Computed values

| crystal | symmetry | functional | elastic stiffness coefficient c33 [GPa] | elastic stiffness coefficient c44 [GPa] | Hill-averaged Poisson ratio | empirical Vickers hardness estimate [GPa] | speed of sound (longitudinal, polycrystalline) [km s⁻¹] | shear sound speed (polycrystalline) [km s⁻¹] |
|---|---|---|---|---|---|---|---|---|
| SnSi8C | R3m, #160 | r²SCAN | 223.2 | 54.06 | 0.251 | 8.306 | 7.376 | 4.255 |